DFT results

tetragonal La₅GeSe₄ (I4/m); LDA; density of states within about 0.4 eV of the Fermi level: 0.446 states/eV per atom
cubic Ba₄As₂Se (Fd3̄m); PBEsol+D3(BJ); mean electron mass: 0.43 electron masses
K2H2MnOF5 (P21/m); HSEsol (remark: not the ground state); calculated widest gap near the Fermi level: 3.202 eV; calculated gap between filled and empty levels: 3.202 eV; largest spin moment on one atom: 3.436 μB
chalcopyrite CuAlS2 (I-42d), As substituting for Cu, 1 in 10; PBEsol; substitution energy: 2.81 eV
orthorhombic Ti₅Cu (Cmmm), Pt on the Cu site, substitution level 1/6; optB88-vdW; density of states within about 0.4 eV of the Fermi level: 1.504 states/eV per atom
monoclinic Ag₂CdSnS₂Se₂ (C2); HSE06; calculated widest gap near the Fermi level: 1.046 eV; calculated gap between filled and empty levels: 1.046 eV
(001)-oriented tetragonal NdTiGe surface (P4/nmm), 7.8 Å thin film; r²SCAN; density of states within about 0.2 eV of the Fermi level: 1.190 states/eV per atom; spin polarisation near the Fermi level: 64.42 %; largest spin moment on one atom: 3.280 μB
ZrTa2Al4 (I4/mmm), (101) surface, 8.4 Å film; r²SCAN; work function: 4.51 eV
(110)-oriented tetragonal ordered YTe₀.₅Se₀.₅ surface (P4mm), 11.6 Å thin film; HSE06; work function: 2.99 eV
(101̄1)-oriented rhombohedral FeNi₆ surface (R3̄), 4.1 Å thin film; r2SCAN+SOC; density of states within about 0.2 eV of the Fermi level: 0.796 states/eV per atom; largest spin moment on one atom: 3.105 μB; largest orbital moment on one atom, in size: 0.054 μB
rhombohedral cobalt monoselenide (CoSe) (R3̄m), 2D slab, 4L; rVV10; density of states within about 0.2 eV of the Fermi level: 1.072 states/eV per atom
A15 Ta3Si (Pm-3n); PET-OMat-S (machine-learned potential); energy of formation: -0.27 eV per atom [lab value: Ta3Si (P42/n): formation enthalpy = -36.9 kcal/mol (298 K)]